Calculated properties

CdHg2Te3 in Pm, #6, bismuth-on-cadmium substitution (site 1 of 2), substituted fraction x = 1/4; r2SCAN (remark: doubtful); ΔE_sub: 1.86 eV
Ag2ZnAsSe3S in P1; BEEF-vdW; electronic density of states near the Fermi level (within about 0.4 eV): 0.314 states/eV per atom
Ge5Si2C in Pm, neutral Ge-on-C antisite, 32-atom cell; GFN1-xTB (tight binding); electronic density of states near the Fermi level (within about 0.4 eV): 0.142 states/eV per atom
TiMnIrZn, (110) thin film, thickness ~8 Å, Ta replacing the outermost Ti atoms; HSE06; net magnetization: 0.87 μB/atom
Sc4IrPd3 in P4/mmm, #123, lithium-on-palladium substitution (14-fold site), substituted fraction x = 1/12; r2SCAN; ΔE_sub: 1.81 eV
BaSF in C2/m, (100) surface, 8.8 Å film; vdW-DF3-opt1 (remark: doubtful: it includes the strain energy of another functional's geometry); E_surf: 0.80 J m-2
AuAgF6 in R-3, Cd substituting for Au, 1 in 4; PBEsol; lattice constant a: 5.588 Å; c: 14.45 Å; ⟨dNN⟩ (dopant site, 6-fold coordination): 2.180 Å; relative change in mean atomic volume: -2.925 %
Hf3Zr2C3N2 in Cm, H substituting for C (site 1 of 3), 1 in 9; HSE12+SOC; electronic density of states near the Fermi level (within about 0.4 eV): 0.169 states/eV per atom
Ba5SrO6 in C2/m, #12; PBEsol; enthalpy of formation: -2.62 eV per atom
Al4Zr2C5 in C2/m, #12, copper-on-aluminum substitution (site 2 of 2), substituted fraction x = 1/12; PET-OMat-S (machine-learned potential); ΔE_sub: 2.73 eV
AuF2 in Cmce, #64; BEEF-vdW (remark: doubtful: it relaxed to a cell whose proportions differ from the given one's by over 8%); mean atomic volume: 18.1 A^3/atom
Fr2AgInCl6 in Fm-3m, #225, bromine-on-chlorine substitution, substituted fraction x = 1/24; r2SCAN+D3(BJ)-ATM; ΔE_sub: 0.36 eV
Au3Ag5In4 in P3m1, #156, neutral silver-site vacancy (next to 9 Ag and 3 In), 48 atoms per supercell, pure elements as reference; SevenNet-l3i5 (machine-learned potential); E_form: 0.44 eV
PdCo3SiGe3 in Cm, (010) surface, 5.4 Å film; r2SCAN; electronic density of states near the Fermi level (within about 0.2 eV): 0.586 states/eV per atom
LiYW2O8 in P2/c; TASK; calculated largest gap near EF: 4.653 eV; calculated occupied-unoccupied gap: 4.653 eV
Nb2IrCo3 in P63/mmc, (10-10) surface, 12.3 Å film; r2SCAN; E_surf: 2.68 J m-2
CaPdPtAu4 in I-4m2, #119; r2SCAN; enthalpy of formation: -0.44 eV per atom
Pd2P in Fm-3m, Pt substituting for Pd, 1 in 16; HISS; electronic density of states near the Fermi level (within about 0.4 eV): 0.483 states/eV per atom
VNbO4 in C2/c, neutral V vacancy, 24-atom cell; HSE06; average outward displacement of the defect's nearest neighbors: 0.192 Å; maximum host-atom displacement Δr_max: 0.259 Å
SrAg2GeS4 in I222, #23; mBEEF; CBM effective mass: 0.27 mₑ
TaAlB(001) surface in Cmcm, #63, 7.7 Å thick; r2SCAN+SOC; electron work function: 4.12 eV
Zr2TaS6 in C2/m, #12, two-dimensional crystal, 1-layer; HSE06+D3(BJ) (remark: doubtful); electron work function: 5.25 eV
HfCoGe2 in P4/nmm, #129; PBEsol; lowest zone-centre optic mode frequency (negative when imaginary): 97.14 cm-1
FePt3Cu2(010) surface in Cmmm, #65, 5.8 Å thick; HSE06; net magnetization: 0.78 μB/atom